Simulation summary

formula  system  method  remark  result
regular As–As bond with a single additional O atom, near the Al2O3/As-terminated GaAs(001) interface  1.0 Å beneath the top (001) surface of GaAs, As-terminated, in contact with Al2O3, interface 1  TASK  one site in one model; the passivant doesn't stay bonded at the defect; the defect moves or rebonds away from this site; includes a wider rearrangement of the stack; the same calculation in HSE06 missed its lab check  E(0/-2) − E_V, with E_V of GaAs 0.63 eV
interstitial H near the HfO2/Ga-terminated GaAs(001) interface  5.4 Å into the GaAs from interface 2, the lower cation-terminated (001) face of GaAs against HfO2, bonded to 1 As + 1 Ga at charge +1, bonded to 1 Ga at charge -1  hybrid DFT (HSE06)  one site in one model; a metastable level; its depth differs with its charge; this method missed its lab check  E(0/-1) − E_V, with E_V of GaAs 0.46 eV; (0/-1) charge transition level below the CBM of GaAs 0.79 eV; (0/-1) charge transition level above the VBM of amorphous HfO2 2.68 eV; E_CBM(a-HfO2) − ε(0/-1) 2.88 eV